YSc2Rh4Al [P4/mmm] / r2SCAN / volume per atom 16.5 Å3/atom
Fe2GeO5 [Imm2] / r2SCAN+U / max. atomic moment 3.97 μ_B / magnetization 0.00 T / energy gain of the FM state over the most stable alternative spin configuration -105 meV per magnetic atom
PtGeTe [P213] / r2SCAN+rVV10 / E_form -0.49 eV atom⁻¹
La2NiO4 [P42/ncm] / r2SCAN+U / elastic shear modulus 54 GPa / elastic modulus (E) 143 GPa
Y3Ni2Be3Si3 [Imm2] / r2SCAN (remark: the magnetic order is undecided) / net magnetic moment μ 0.05 μB/atom
Ag2MgSnSe4 [Pc] / r2SCAN / volume per atom 27.4 Å3/atom
AgCuIn2Te4 [I-4], temperature: 300 / Boltzmann equation in PET-MAD, on a structure that the potential relaxed and DFT didn't / orientationally averaged κ_ph at T = 300 K from the BTE with MLIP force constants 3.50 W/(m·K) / κ_L along the highest-κ_L direction (BTE, MLIP, 300 K) 3.51 W/(m·K) / MLIP-BTE phonon thermal conductivity at 300 K, minimised over all directions 3.49 W/(m·K) / MLIP-based Boltzmann-transport lattice thermal conductivity anisotropy (highest/lowest direction) at 300 K 1.00 / orientation-averaged phonon thermal conductivity at 300 K excluding phonon-isotope scattering (BTE with MLIP force constants) 3.52 W/(m·K) / mean ratio of phonon linewidth to phonon frequency at 300 K from the Boltzmann equation with MLIP force constants 2.13 %
MgGe2B12 [Pnma] / r2SCAN+rVV10 with the gap of HSE06, with independent particles / optical constant k of the film at 633 nm 0.00 / film n at 633 nm 2.93
Na5Ca3Pd(10-10) [P-62m] / r2SCAN / E_surf 0.26 J/m2
strontium pyrotantalate [Fd-3m] / PBE0 / ε_inf 4.19 / minimum optical phonon frequency at q = 0 50 1/cm / frequency of the highest optical mode at the Γ point (LO–TO splitting included) 878 1/cm
Mg3Al8Si3P14 [Pm] / DD-r2SCANH / excess of the smallest direct bandgap over the fundamental bandgap at the DD-r2SCANH level 0.07 eV
copper germanide [I4/mmm] / r2SCAN, quasi-harmonic to first order / mean linear thermal expansion coefficient at 300 K from r2SCAN 19.5 10⁻⁶/K / r2SCAN-calculated mean Grüneisen constant at 300 K 2.50 / r2SCAN thermal pressure coefficient at 300 K 8.04 MPa/K